Simulation summary

With r2SCAN, we obtain for the neutral V<sub>B</sub> defect in triclinic Na<sub>2</sub>B<sub>2</sub>Se<sub>7</sub> [P-1] (supercell size: 44 atoms) a total spin magnetic moment of the cell of 1 Bohr magnetons and a largest on-site spin moment of 0.325 Bohr magnetons. With TM, we obtain for Si substituting for In in InNbO4 [Pnc2] (1 in 4) a total spin magnetic moment of the cell of 1 Bohr magnetons and a largest on-site spin moment of 0.538 Bohr magnetons. With PBEsol, we obtain for the In<sub>Mg</sub> defect in tetragonal MgCd<sub>3</sub>Po<sub>4</sub> [I-42m] (1 in every 4 substituted) (remark: doubtful) a total spin magnetic moment of the cell of 0.459 Bohr magnetons and a largest on-site spin moment of 0.066 Bohr magnetons. With PBEsol, we obtain for the Mn<sub>Rh</sub> defect in rhombohedral potassium rhodium telluride KRhTe<sub>2</sub> [R-3m] (1 in every 7 substituted) a total spin magnetic moment of the cell of 4 Bohr magnetons and a largest on-site spin moment of 3.745 Bohr magnetons.